First-principles data

Crystal & Space group & System & Theory & Remark & Mean Ca–neighbor distance (12 nearest neighbors) [Å] \\
\hline
CaUSi4 & Pmma, orthorhombic & 2 + 2 superlattice & GGA-PBEsol & not the ground state & 3.056 \\